Simulation summary

According to harmonic transition-state theory on optB88-vdW//rev-vdW-DF2, the reaction Sc(cyclo[C(CH2)CHCHCHCH])* → Sc* + cyclo[C(CH2)CHCHCHCH]* on Al/Sc-terminated Al3Sc(111) precovered with 12.1 N per nm² (1.16 nm² cell) (remark: the same calculation in rev-vdW-DF2 missed its lab check on clean surfaces' barriers; the surface itself rearranges; the layer rearranges into a lower form than its reference; the layer has a lower arrangement that the search missed; counts from the reactant's rearranged layer; the top may be too high, as its layer is in a higher form than the reactant's; may include a further rebuilding of the surface) has a log10 of the forward rate constant in s⁻¹ (200 °C) of -15.7, a log10 of the forward rate constant in s⁻¹ (300 °C) of -10.7 and a log10 of the forward rate constant in s⁻¹ (400 °C) of -7.2. At the harmonic transition-state theory on rev-vdW-DF2 level, dissociation of adsorbed SiBrI into SiBr* and I* on Si-terminated TaSi2(10-12) (remark: this method missed its lab check on barriers) shows a log10 of the forward rate constant in s⁻¹ (200 °C) of 12.4, a log10 of the forward rate constant in s⁻¹ (300 °C) of 12.4 and a log10 of the forward rate constant in s⁻¹ (400 °C) of 12.4. At the harmonic transition-state theory on optB88-vdW//rev-vdW-DF2 level, Rh(acac)2* + H* → Rh(acac)* + Hacac* on Rh(111) (Hacac: acetylacetone (enol), acac: acetylacetonate) (remark: the same calculation in rev-vdW-DF2 missed its lab check on barriers; only an estimate, as no saddle converged) shows a log10 of the forward rate constant in s⁻¹ (200 °C, per site at unit coverages) of -2.6, a log10 of the forward rate constant in s⁻¹ (300 °C, per site at unit coverages) of 0.6, a log10 of the forward rate constant in s⁻¹ (400 °C, per site at unit coverages) of 2.8 and a log10 of the backward rate constant in s⁻¹ (300 °C, per site at unit coverages) of 7.7. At the harmonic transition-state theory on optB88-vdW//rev-vdW-DF2 level, the surface reaction HCOOH* + F* ⟶ HCOO* + HF* on the Ir(211) slab (remark: the same calculation in rev-vdW-DF2 missed its lab check on barriers; a lower minimum lies just before the saddle; the saddle is mainly another motion than the bond's breaking) shows a log10 of the forward rate constant in s⁻¹ (200 °C, per site at unit coverages) of 12.0, a log10 of the forward rate constant in s⁻¹ (300 °C, per site at unit coverages) of 12.1 and a log10 of the forward rate constant in s⁻¹ (400 °C, per site at unit coverages) of 12.1. At the harmonic transition-state theory on r2SCAN+rVV10//rev-vdW-DF2 level, dissociation of adsorbed AlH3 into AlH2* and H* on Al-terminated Al3Ti(110) (remark: the same calculation in rev-vdW-DF2 missed its lab check on barriers) shows a log10 of the forward rate constant in s⁻¹ (200 °C) of 10.0, a log10 of the forward rate constant in s⁻¹ (300 °C) of 10.6, a log10 of the forward rate constant in s⁻¹ (400 °C) of 11.0, a log10 of the backward rate constant in s⁻¹ (300 °C, per site at unit coverages) of 10.8 and a log10 of the reaction probability per collision from the gas (300 °C) of 0.0. According to harmonic transition-state theory on r2SCAN+rVV10//rev-vdW-DF2, cleavage of hydrogen from surface-bound W(CH3), with W(CH2) and H both staying adsorbed, on tetragonal WSi2(112) terminated by silicon (remark: the same calculation in rev-vdW-DF2 missed its lab check on barriers; the barrier may be too low, as DFT didn't follow the whole path) has a log10 of the forward rate constant in s⁻¹ (200 °C) of 4.5, a log10 of the forward rate constant in s⁻¹ (300 °C) of 5.7, a log10 of the forward rate constant in s⁻¹ (400 °C) of 6.6 and a log10 of the backward rate constant in s⁻¹ (300 °C, per site at unit coverages) of 5.6. According to harmonic transition-state theory on r2SCAN+rVV10//rev-vdW-DF2, the bond scission of adsorbed SiI3OCH3 that gives CH3O* and SiI3* on the Si-terminated (10-12) surface of NbSi2 (remark: the same calculation in rev-vdW-DF2 missed its lab check on barriers; the path may rise further; a lower path, on which other bonds change too, may exist; only an estimate, as no saddle converged; further bonds break past the saddle) has a log10 of the forward rate constant in s⁻¹ (200 °C) of 8.7, a log10 of the forward rate constant in s⁻¹ (300 °C) of 9.5, a log10 of the forward rate constant in s⁻¹ (400 °C) of 10.0, a log10 of the backward rate constant in s⁻¹ (300 °C, per site at unit coverages) of -1.7 and a log10 of the reaction probability per collision from the gas (300 °C) of -2.0. At the harmonic transition-state theory on rev-vdW-DF2 level, CCHCHC(a) → 2 CHC(a) over Ru(10-11) (remark: this method missed its lab check on barriers) shows a log10 of the forward rate constant in s⁻¹ (200 °C) of -1.1, a log10 of the forward rate constant in s⁻¹ (300 °C) of 1.5, a log10 of the forward rate constant in s⁻¹ (400 °C) of 3.4 and a log10 of the backward rate constant in s⁻¹ (300 °C, per site at unit coverages) of 1.6. At the harmonic transition-state theory on r2SCAN+rVV10//rev-vdW-DF2 level, the surface reaction MoOF_ads → MoF_ads + O_ads on single-crystal Mo(321) (remark: the same calculation in rev-vdW-DF2 missed its lab check on barriers) shows a log10 of the forward rate constant in s⁻¹ (200 °C) of 6.8, a log10 of the forward rate constant in s⁻¹ (300 °C) of 8.0, a log10 of the forward rate constant in s⁻¹ (400 °C) of 8.9 and a log10 of the backward rate constant in s⁻¹ (300 °C, per site at unit coverages) of 6.7. According to harmonic transition-state theory on r2SCAN+rVV10//rev-vdW-DF2, the dissociation of adsorbed CH3C(CH2)NCCH into adsorbed CH3C(CH)NCCH and H on the Co/Si-terminated CoSi(100) surface (remark: the same calculation in rev-vdW-DF2 missed its lab check on barriers; the slab's lower magnetic state isn't used) has a log10 of the forward rate constant in s⁻¹ (200 °C) of 7.8, a log10 of the forward rate constant in s⁻¹ (300 °C) of 8.8, a log10 of the forward rate constant in s⁻¹ (400 °C) of 9.4 and a log10 of the backward rate constant in s⁻¹ (300 °C, per site at unit coverages) of 8.7. At the harmonic transition-state theory on rev-vdW-DF2 level, the reaction Al(CH3CH(CH2)CH3)2(EtCp)* → Al(CH3CH(CH2)CH3)(EtCp)* + CH3CH(CH2)CH3* on Al/Ni-terminated NiAl(110) (remark: this method missed its lab check on barriers) shows a log10 of the forward rate constant in s⁻¹ (200 °C) of 10.7, a log10 of the forward rate constant in s⁻¹ (300 °C) of 11.1, a log10 of the forward rate constant in s⁻¹ (400 °C) of 11.3, a log10 of the backward rate constant in s⁻¹ (300 °C, per site at unit coverages) of 7.7 and a log10 of the reaction probability per collision from the gas (300 °C) of 0.0. At the harmonic transition-state theory on r2SCAN+rVV10//rev-vdW-DF2 level, the dissociation of adsorbed CH2NH2 into adsorbed CHNH2 and H on the Ni/Si-terminated NiSi(111) surface (remark: the same calculation in rev-vdW-DF2 missed its lab check on barriers) shows a log10 of the forward rate constant in s⁻¹ (200 °C) of 0.3, a log10 of the forward rate constant in s⁻¹ (300 °C) of 2.7, a log10 of the forward rate constant in s⁻¹ (400 °C) of 4.4 and a log10 of the backward rate constant in s⁻¹ (300 °C, per site at unit coverages) of -0.5. According to harmonic transition-state theory on r2SCAN+rVV10//rev-vdW-DF2, the reaction BH* → B* + H* on Cu(111) (remark: the same calculation in rev-vdW-DF2 missed its lab check on barriers) has a log10 of the forward rate constant in s⁻¹ (200 °C) of 1.0, a log10 of the forward rate constant in s⁻¹ (300 °C) of 3.1, a log10 of the forward rate constant in s⁻¹ (400 °C) of 4.6 and a log10 of the backward rate constant in s⁻¹ (300 °C, per site at unit coverages) of 10.0. At the harmonic transition-state theory on rev-vdW-DF2 level, the surface reaction SiH3N(C(CH3)(NCH3))(CH3)(ads) → Me-amd(ads) + SiH3(ads) on δ-Ni2Si(100) (Ni termination, b < a < c) (Me-amd: N,N'-dimethylacetamidinate) (remark: this method missed its lab check on barriers; it probably has a faster way to split; only an estimate, as no saddle converged) shows a log10 of the forward rate constant in s⁻¹ (200 °C) of 5.2, a log10 of the forward rate constant in s⁻¹ (300 °C) of 6.5, a log10 of the forward rate constant in s⁻¹ (400 °C) of 7.4, a log10 of the backward rate constant in s⁻¹ (300 °C, per site at unit coverages) of 3.0 and a log10 of the reaction probability per collision from the gas (300 °C) of 0.0. According to harmonic transition-state theory on optB88-vdW//rev-vdW-DF2, the formation of Al(CH3CH(CH2)CH3)2* and acac* from (acac)Al(CH3CH(CH2)CH3)2* on CoAl(110) terminated by both Al and Co atoms (acac: acetylacetonate) (remark: the same calculation in rev-vdW-DF2 missed its lab check on barriers; the program warned about an electronic state; DFT didn't follow the whole path) has a log10 of the forward rate constant in s⁻¹ (200 °C) of 3.2, a log10 of the forward rate constant in s⁻¹ (300 °C) of 5.0, a log10 of the forward rate constant in s⁻¹ (400 °C) of 6.2, a log10 of the backward rate constant in s⁻¹ (300 °C, per site at unit coverages) of 5.8 and a log10 of the reaction probability per collision from the gas (300 °C) of 0.0. According to harmonic transition-state theory on r2SCAN+rVV10//rev-vdW-DF2, the dissociation of adsorbed RuCl(CO)3 into adsorbed RuCl(CO)2 and adsorbed CO on the Ru/Si-terminated (110) surface of CsCl-type RuSi (remark: the same calculation in rev-vdW-DF2 missed its lab check on barriers; the saddle has no imaginary mode on a rigid slab) has a log10 of the forward rate constant in s⁻¹ (200 °C) of 10.0, a log10 of the forward rate constant in s⁻¹ (300 °C) of 10.5, a log10 of the forward rate constant in s⁻¹ (400 °C) of 10.9 and a log10 of the backward rate constant in s⁻¹ (300 °C, per site at unit coverages) of 5.7. According to harmonic transition-state theory on optB88-vdW//rev-vdW-DF2, the reaction cyclo[C(CHCH3)CHCHCHCH]* → cyclo[C(CHCH3)CCHCHCH]* + H* on Si-terminated NiSi2(111) (remark: the same calculation in rev-vdW-DF2 missed its lab check on barriers) has a log10 of the forward rate constant in s⁻¹ (200 °C) of -3.7, a log10 of the forward rate constant in s⁻¹ (300 °C) of -0.8, a log10 of the forward rate constant in s⁻¹ (400 °C) of 1.3, a log10 of the backward rate constant in s⁻¹ (300 °C, per site at unit coverages) of 3.5 and a log10 of the reaction probability per collision from the gas (300 °C) of -0.7. According to harmonic transition-state theory on rev-vdW-DF2, the reaction CH3NH* → CH2NH* + H* on Co/Si-terminated CoSi2(110) (remark: this method missed its lab check on barriers) has a log10 of the forward rate constant in s⁻¹ (200 °C) of 3.4, a log10 of the forward rate constant in s⁻¹ (300 °C) of 5.0, a log10 of the forward rate constant in s⁻¹ (400 °C) of 6.1 and a log10 of the backward rate constant in s⁻¹ (300 °C, per site at unit coverages) of 8.1. At the harmonic transition-state theory on r2SCAN+rVV10//rev-vdW-DF2 level, the surface reaction WF3_ads → WF2_ads + F_ads on single-crystal W(110) (remark: the same calculation in rev-vdW-DF2 missed its lab check on barriers) shows a log10 of the forward rate constant in s⁻¹ (200 °C) of 5.6, a log10 of the forward rate constant in s⁻¹ (300 °C) of 6.9, a log10 of the forward rate constant in s⁻¹ (400 °C) of 7.9 and a log10 of the backward rate constant in s⁻¹ (300 °C, per site at unit coverages) of 6.4. At the harmonic transition-state theory on optB88-vdW//rev-vdW-DF2 level, the reaction MoCl4* + Si* → MoCl3* + SiCl* on Si-terminated tetragonal MoSi2(112) (remark: the same calculation in rev-vdW-DF2 missed its lab check on barriers; the surface itself rearranges) shows a log10 of the forward rate constant in s⁻¹ (200 °C, per site at unit coverages) of 5.7, a log10 of the forward rate constant in s⁻¹ (300 °C, per site at unit coverages) of 6.8, a log10 of the forward rate constant in s⁻¹ (400 °C, per site at unit coverages) of 7.6 and a log10 of the backward rate constant in s⁻¹ (300 °C, per site at unit coverages) of -4.9. According to harmonic transition-state theory on rev-vdW-DF2, the elementary step *NH → *H + *N on the Al/Ir-terminated (110) surface of IrAl (remark: this method missed its lab check on barriers) has a log10 of the forward rate constant in s⁻¹ (200 °C) of -1.6, a log10 of the forward rate constant in s⁻¹ (300 °C) of 1.1, a log10 of the forward rate constant in s⁻¹ (400 °C) of 2.9 and a log10 of the backward rate constant in s⁻¹ (300 °C, per site at unit coverages) of 2.7. At the harmonic transition-state theory on RPBE//rev-vdW-DF2 level, the IrF3* → IrF2* + F* step on the Si-terminated IrSi(011) slab (axes b < a < c) (remark: further bonds break past the saddle) shows a log10 of the forward rate constant in s⁻¹ (200 °C) of 12.2, a log10 of the forward rate constant in s⁻¹ (300 °C) of 12.4, a log10 of the forward rate constant in s⁻¹ (400 °C) of 12.5 and a log10 of the backward rate constant in s⁻¹ (300 °C, per site at unit coverages) of 1.1. According to harmonic transition-state theory on optB88-vdW//rev-vdW-DF2, the dissociation of adsorbed CHOH to adsorbed COH and H on Sc/Si-terminated ScSi(010) (unit cell with c < a < b) (remark: the same calculation in rev-vdW-DF2 missed its lab check on barriers) has a log10 of the forward rate constant in s⁻¹ (200 °C) of 4.6, a log10 of the forward rate constant in s⁻¹ (300 °C) of 6.2 and a log10 of the forward rate constant in s⁻¹ (400 °C) of 7.3. At the harmonic transition-state theory on r2SCAN+rVV10//rev-vdW-DF2 level, the elementary step Ta(N(CH3)2)_ad → Ta_ad + N(CH3)2_ad on aluminum-terminated Al3Ta(110) (remark: the same calculation in rev-vdW-DF2 missed its lab check on barriers; no saddle was found on the path) shows a log10 of the forward rate constant in s⁻¹ (200 °C) of 4.1, a log10 of the forward rate constant in s⁻¹ (300 °C) of 5.5, a log10 of the forward rate constant in s⁻¹ (400 °C) of 6.6 and a log10 of the backward rate constant in s⁻¹ (300 °C, per site at unit coverages) of 12.0.